Al3Ni4MgCa2 (P-4m2) | r2SCAN-L | N(E) within ~0.2 eV of E_F: 0.579 states/eV per atom
Ga2CuAg2 (I4mm) | vdW-DF-C09 | calculated E_g: 0.00 eV
In4Ag4Se5S3 (P1), biaxial ε_∥ = -2%, (001) plane | PET-OMat-S (machine-learned potential) | cell volume per atom: 27.0 Å³ per atom
Sr2FeNbO6 (strontium iron niobate) (C2/m), +1.2% strain applied along the [010] axis | HISS (remark: not the ground state) | cell volume per atom: 12.4 Å³ per atom
GaSeBr7 (Pc), +2% strain applied along the [100] axis | rev-vdW-DF2 | directionally averaged hole effective mass (harmonic mean): 3.729 m_0
YScSe3 (P21/m) | LDA (remark: doubtful: it includes the strain energy of another functional's geometry) | ΔH_f: -1.78 eV atom⁻¹
MoAl6O12 (R-3) | evGW0@r2SCAN | calculated E_g: 4.67 eV
Zn6TiSc5 (Immm) | PBEsol+DMFT | calculated E_g: 0.00 eV